Task: estimate the r2SCAN+rVV10 on r2SCAN geometries result for (100) cleavage through a layer of substitutional La on Mo sites in molybdenum (Im-3m, cubic) (2.52 La atoms/nm² (1 per 4 primitive surface cells), charge-neutral supercell, cleaved between atomic layers 1.58 Å apart) (remark: the same calculation in r2SCAN missed its lab check; r2SCAN probably overstates the clean faces' magnetism).
Answer: E_seg per La atom (bulk → relaxed cleavage surface, negative values weaken cohesion) -5.29 eV and relaxed (W_sep − W_sep,pure)/W_sep,pure -28.5 %